First-principles data

compound & system & method & remark & solute binding energy at the most stable site relative to an interstitial site in bulk Au, negative if bound [eV] \\
\hline
C-doped Au Σ5 (210)[001] symmetric tilt grain boundary (fcc) & one segregated atom for every 0.76 nm² of boundary & DFT-PBEsol & the same calculation in r2SCAN missed its lab check & -0.82 \\